{"formula": "Ba3 O13 V4", "sg": "C2/c", "xc": "r2SCAN+U", "mass density [g cm⁻³]": 4.05, "formation energy ΔEcp relative to the most competing phases [meV atom⁻¹]": 2}